Calculated properties

With hybrid DFT (HSE06), we obtain for langasite-type Ba3Zn3(TeO6)(PO4)2 a formation enthalpy of -2.31 eV per atom.
With DFT (r2SCAN), we obtain for the (210) NbRhGe surface [No. 62] an E_surf of 2.00 J/m^2.